Computed values

* BiCd2YO6 [R3]: HSE06 hybrid DFT (remark: doubtful) theoretical largest spacing between adjacent energy levels near the Fermi level 2.581 eV